Calculated properties

Crystal & Space group & Case & Theory & Remark & Result \\
\hline
tetragonal SrTiO3 & - & Os_Ti center, spin-polarized, total moment 1 μB at charge state -1 and 0 μB at charge state -2 & DD-r2SCAN & depends on the cell's size; may include a distortion of the host itself & mass-weighted displacement ΔQ between the charge states (-1/-2) 1.69 amu^½ Å; largest displacement of an atom between the charge states (-1/-2) 0.07 Å \\
hexagonal GeO2 & - & Mg_Ge center, spin state with total moment 4 μB for defect charge +2 and 3 μB for defect charge +1, metastable form of the defect at charge +1 & r2SCAN & it has rearranged away from the named sites; the same atoms are lower as another defect; the spin is unsure; one charge would lose its carrier to a band & mass-weighted displacement ΔQ between the charge states (+2/+1) 12.42 amu^½ Å; largest displacement of an atom between the charge states (+2/+1) 1.74 Å \\
corundum (Al2O3) & - & Ni_Al center, spin-polarized, total moment 1 μB at charge state 0 and 2 μB at charge state -1 & DD-r2SCAN & - & mass-weighted displacement ΔQ between the charge states (0/-1) 1.44 amu^½ Å; largest displacement of an atom between the charge states (0/-1) 0.13 Å \\
β-Si3N4 & P63/m & C on Si's site next to a vacancy of N, on the N site with 3 Si neighbours at a mean 1.74 Å, net spin 0 μB at charge -1 and 1 μB at charge -2, in a metastable form at charge -2 & DD-r2SCAN & - & mass-weighted displacement ΔQ between the charge states (-1/-2) 1.91 amu^½ Å; largest displacement of an atom between the charge states (-1/-2) 0.25 Å \\
rutile TiO2 & No. 136 & Ru_Ti center, spin state with total moment 3 μB for defect charge +1 and 2 μB for defect charge 0, metastable form of the defect at charge +1 & r2SCAN & depends on the cell's size & mass-weighted displacement ΔQ between the charge states (+1/0) 1.52 amu^½ Å; largest displacement of an atom between the charge states (+1/0) 0.09 Å \\
O_i near the a-Al2O3/a-InGaZn4O7 interface & - & 4.3 Å into the amorphous InGaZn4O7 from interface 1, bonded to 1 Ga + 1 In + 2 Zn at charge 0, bonded to 2 Al + 1 In + 1 Zn at charge -2 & HSE06 & one site in one model; the glass itself may hold the carrier; includes a wider rearrangement of the stack; the defect moves or rebonds away from this site; not converged with the cell's size; its depth differs with its charge; this method missed its lab check; includes rebonding & mass-weighted displacement ΔQ between the charge states (0/-2) 26.4 amu^½ Å \\
monoclinic ZrO2 & No. 14 & As_O center, O sublattice position coordinated by 3 Zr atoms, mean separation 2.09 Å, total spin magnetization 1 μB (charge state +6), 0 μB (charge state +5), metastable state of the +6 defect & DD-r2SCAN & it has rearranged away from the named sites; one charge is never the lowest (negative U); an unsure charge correction & mass-weighted displacement ΔQ between the charge states (+6/+5) 2.40 amu^½ Å; largest displacement of an atom between the charge states (+6/+5) 0.16 Å \\
Si & - & Au_Si-Ge_Si, spin state with total moment 3 μB for defect charge 0 and 2 μB for defect charge -1, metastable form of the defect at charge -1 & r2SCAN & the spin is unsure; the pair isn't bound at some charges & mass-weighted displacement ΔQ between the charge states (0/-1) 2.26 amu^½ Å; largest displacement of an atom between the charge states (0/-1) 0.12 Å \\
interstitial H near the interface of SiO2 on Si(111) & - & 5.2 Å into the amorphous SiO2 from interface 1, bonded to 1 H at charge +1, bonded to 1 H at charge -1 & HSE06 & one site in one model; its rebonding leaves an atom further out short of a bond; the defect moves or rebonds away from this site; this method missed its lab check & mass-weighted displacement ΔQ between the charge states (+1/0) 2.2 amu^½ Å \\
zinc-blende SiGe & - & Sb_Si-Vac_Si, alloy with ordered site occupancy, spin-only moment 2 μ_B at charge state -1, 1 μ_B at charge state -2 & HSE06 & the same atoms are lower as another defect; the spin is unsure; it has rearranged away from the named sites & mass-weighted displacement ΔQ between the charge states (-1/-2) 13.48 amu^½ Å; largest displacement of an atom between the charge states (-1/-2) 1.39 Å \\
O-vacancy defect near the HfO2(100) (orthorhombic)/Al2O3 (amorphous) interface & - & o-HfO2, d = 4.6 Å from interface 2, 3 Hf neighbours & HSE06 & one site in one model; this method missed its lab check; includes rebonding & mass-weighted displacement ΔQ between the charge states (0/-2) 8.3 amu^½ Å \\
wurtzite GaN & P63mc & Be on Ga's site next to Sc on Ga's site, net spin 1 μB at charge 0 and 0 μB at charge -1 & HISS & - & mass-weighted displacement ΔQ between the charge states (0/-1) 2.99 amu^½ Å; largest displacement of an atom between the charge states (0/-1) 0.45 Å \\
cubic Sc2O3 & Ia-3 & Mg on Sc's site, on the Sc site with 6 O neighbours at a mean 2.12 Å, net spin 1 μB at charge 0 and 0 μB at charge -1, in a metastable form at charge -1 & DD-r2SCAN & the same atoms are lower as another defect & mass-weighted displacement ΔQ between the charge states (0/-1) 2.24 amu^½ Å; largest displacement of an atom between the charge states (0/-1) 0.23 Å \\
C & Fd-3m & Sn on C's site next to a vacancy of C, net spin 2 μB at charge 0 and 1 μB at charge -1 & HISS & - & mass-weighted displacement ΔQ between the charge states (0/-1) 0.18 amu^½ Å; largest displacement of an atom between the charge states (0/-1) 0.01 Å \\
AlN & - & Cr_Al center, spin-polarized, total moment 2 μB at charge state +1 and 3 μB at charge state 0 & r2SCAN & - & mass-weighted displacement ΔQ between the charge states (+1/0) 1.03 amu^½ Å; largest displacement of an atom between the charge states (+1/0) 0.14 Å \\
monoclinic InGaZnO4 & No. 10 & N_O-Sn_In, In and O sites in an ordered cation arrangement, the In site with 6 O neighbours (mean distance 2.19 Å), the O site with 3 In + 1 Zn (mean distance 2.12 Å), net moment of 2 μB in charge state +2 and 1 μB in charge state +1, taking the metastable configuration of charge state +1 & DD-r2SCAN & one charge is never the lowest (negative U); the pair isn't bound at some charges & mass-weighted displacement ΔQ between the charge states (+2/+1) 3.24 amu^½ Å; largest displacement of an atom between the charge states (+2/+1) 0.18 Å \\
monoclinic HfO2 & P21/c & Al on Hf's site next to Al on Hf's site, net spin 0 μB at charge 0 and 1 μB at charge -1, in a metastable form at charge -1 & HISS & one charge is never the lowest (negative U) & mass-weighted displacement ΔQ between the charge states (0/-1) 5.73 amu^½ Å; largest displacement of an atom between the charge states (0/-1) 0.64 Å \\
zinc-blende ZnS & F-43m & vanadium (V, which isn't a vacancy) on Zn's site, net spin 2 μB at charge +1 and 3 μB at charge 0 & DD-r2SCAN & - & mass-weighted displacement ΔQ between the charge states (+1/0) 2.47 amu^½ Å; largest displacement of an atom between the charge states (+1/0) 0.24 Å \\
3C-SiC & No. 216 & Si_i center, spin-polarized, total moment 1 μB at charge state +1 and 0 μB at charge state 0 & r2SCAN & one charge is never the lowest (negative U) & mass-weighted displacement ΔQ between the charge states (+1/0) 0.66 amu^½ Å; largest displacement of an atom between the charge states (+1/0) 0.05 Å \\
GaSb & - & Sb_Ga center, spin-polarized, total moment 0 μB at charge state +2 and 1 μB at charge state +1 & HSE06 & - & mass-weighted displacement ΔQ between the charge states (+2/+1) 1.97 amu^½ Å; largest displacement of an atom between the charge states (+2/+1) 0.07 Å \\
near-interface In_Al in an a-Al2O3/a-InGa3Zn2O8 stack & - & d = 0.0 Å from interface 2 into a-InGa3Zn2O8, local coordination 4 × O & HSE06 & one site in one model; a metastable level; involves a charge at which the stack's own anions bond to each other; not converged with the cell's size; this method missed its lab check; includes rebonding & mass-weighted displacement ΔQ between the charge states (+2/+1) 7.1 amu^½ Å \\
cubic Y2O3 & No. 206 & Vac_Y center, 6-fold O-coordinated Y site, mean distance 2.28 Å, total magnetic moment 1 μB for q = -2 and 0 μB for q = -3 & r2SCAN & one charge is never the lowest (negative U) & mass-weighted displacement ΔQ between the charge states (-2/-3) 2.09 amu^½ Å; largest displacement of an atom between the charge states (-2/-3) 0.12 Å \\
β-Ga2O3 & No. 12 & N_O-Vac_O, first O site 4-coordinate by Ga, mean 2.01 Å, second O site 4-coordinate by Ga, mean 2.01 Å, spin-only moments 1 μB (charge +2) and 0 μB (charge +1), charge +2 in a higher-lying local minimum & HSE06 & - & mass-weighted displacement ΔQ between the charge states (+2/+1) 3.16 amu^½ Å; largest displacement of an atom between the charge states (+2/+1) 0.29 Å \\
HfZrO4 & No. 7 & Vac_O-Vac_O, on the O site with 2 Hf + 2 Zr neighbours at a mean 2.19 Å and the O site with 2 Hf + 2 Zr neighbours at a mean 2.19 Å, net spin 0 μB at charge 0 and 1 μB at charge -1, metastable configuration at charge 0 & r2SCAN & one charge is never the lowest (negative U) & mass-weighted displacement ΔQ between the charge states (0/-1) 1.89 amu^½ Å; largest displacement of an atom between the charge states (0/-1) 0.10 Å \\
tetragonal rutile SnO2 & - & Cu_Sn center, spin-polarized, total moment 2 μB at charge state -1 and 1 μB at charge state -2 & r2SCAN & one charge would lose its carrier to a band & mass-weighted displacement ΔQ between the charge states (-1/-2) 1.34 amu^½ Å; largest displacement of an atom between the charge states (-1/-2) 0.12 Å \\
interstitial H near the interface of Al2O3 on Al0.25Ga0.75N(0001) & - & 2.1 Å into the amorphous Al2O3 from interface 2, the N face, (000-1), of Al0.25Ga0.75N against Al2O3, bonded to 1 O at charge +1, bonded to 2 Al at charge -1 & HSE06 & one site in one model; one charge is only metastable; this method missed its lab check; includes rebonding & mass-weighted displacement ΔQ between the charge states (+1/0) 4.0 amu^½ Å \\
N vacancy near the interface of SiO2 on Si3N4 (model 2) & - & d = 2.2 Å from interface 2 into a-Si3N4, local coordination 3 × Si & HSE06 & one site in one model; not converged with the cell's size; this method missed its lab check; includes rebonding & mass-weighted displacement ΔQ between the charge states (+3/+1) 9.6 amu^½ Å \\
GaP & - & Vac_Ga center, spin-polarized, total moment 2 μB at charge state -1 and 1 μB at charge state -2 & HSE06 & - & mass-weighted displacement ΔQ between the charge states (-1/-2) 2.63 amu^½ Å; largest displacement of an atom between the charge states (-1/-2) 0.22 Å \\
O vacancy near the a-Al2O3/monolayer-MoS2 interface & - & d = 4.4 Å from interface 1 into a-Al2O3, local coordination 3 × Al & HSE06+D3(BJ) & one site in one model; one charge is only metastable; includes a wider rearrangement of the stack; not converged with the cell's size; a lower structure may be missing; this method missed its lab check; includes rebonding & mass-weighted displacement ΔQ between the charge states (+2/0) 10.2 amu^½ Å \\
α-quartz SiO2 & P3221 & Al on Si's site next to interstitial F, net spin 0 μB at charge 0 and 1 μB at charge -1 & r2SCAN & the same atoms are lower as another defect & mass-weighted displacement ΔQ between the charge states (0/-1) 10.00 amu^½ Å; largest displacement of an atom between the charge states (0/-1) 1.90 Å \\
MgO & Fm-3m & Pt on Mg's site, net spin 1 μB at charge +1 and 2 μB at charge 0 & HSE06 & - & mass-weighted displacement ΔQ between the charge states (+1/0) 1.63 amu^½ Å; largest displacement of an atom between the charge states (+1/0) 0.17 Å \\
As vacancy close to the GaAs(110)/HfO2 interface & - & at 7.1 Å into GaAs off interface 1, the GaAs (110) upper face bordering HfO2, with bonds to 4 Ga & HSE06 & one site in one model; the defect moves or rebonds away from this site; this method missed its lab check; includes rebonding & mass-weighted displacement ΔQ between the charge states (-1/-3) 21.8 amu^½ Å \\